Computed values

[DFT-r2SCAN] V3Co20B6 (Fm-3m): log-log slope of magnetic moment versus volume = 2.08, bulk modulus (K) = 238 GPa
[DFT-r2SCAN] HfTaV2Ge2 (P4mm): log-log slope of magnetic moment versus volume = 12.0, bulk modulus (K) = 169 GPa
[DFT-r2SCAN] Ni₄Pt₃ (R3, no. 146): log-log slope of magnetic moment versus volume = 0.54, bulk modulus (K) = 209 GPa
[DFT-r2SCAN] ScHfTi₂Sb₂ (I4mm, no. 107): log-log slope of magnetic moment versus volume = 1.58, bulk modulus (K) = 107 GPa
[DFT-r2SCAN] Ca₂ZrRuO₆ (P2₁/c, no. 14): log-log slope of magnetic moment versus volume = 0.07, bulk modulus (K) = 176 GPa
[DFT-r2SCAN] Ca₅InSi₂ (I4/mcm, no. 140): log-log slope of magnetic moment versus volume = 0.20, bulk modulus (K) = 37.8 GPa
[r2SCAN+U] ZrV3O9 (Cc): log-log slope of magnetic moment versus volume = 0.15, bulk modulus (K) = 33.8 GPa
[DFT-r2SCAN] C15 PrFe2 (Fd-3m) (remark: 4f moments left out): log-log slope of magnetic moment versus volume = 0.80, bulk modulus (K) = 88.8 GPa
[DFT-r2SCAN] Ni₃AuO (Pm-3m, no. 221): log-log slope of magnetic moment versus volume = 3.84, bulk modulus (K) = 147 GPa
[DFT-r2SCAN] La₂Co₃ZnGe₄ (P-4m2, no. 115): log-log slope of magnetic moment versus volume = 0.63, bulk modulus (K) = 105 GPa
[DFT-r2SCAN] Ca₂MnIr₄Si₃ (P-4m2, no. 115): log-log slope of magnetic moment versus volume = 0.55, bulk modulus (K) = 159 GPa
[DFT-r2SCAN] Ti₆CoGa₂ (P-62m, no. 189): log-log slope of magnetic moment versus volume = 4.35, bulk modulus (K) = 126 GPa
[DFT-r2SCAN] SrVRuAs₂ (I-4m2, no. 119): log-log slope of magnetic moment versus volume = 2.24, bulk modulus (K) = 76.6 GPa
[DFT-r2SCAN] GdIrGe₂ (Immm, no. 71): log-log slope of magnetic moment versus volume = 0.03, bulk modulus (K) = 131 GPa
[DFT-r2SCAN] Mn₃Co₄Si (I4/mmm, no. 139): log-log slope of magnetic moment versus volume = 0.25, bulk modulus (K) = 219 GPa
[DFT-r2SCAN] Sr₂YAgCu₂O₇ (Ima2, no. 46): log-log slope of magnetic moment versus volume = 1.51, bulk modulus (K) = 127 GPa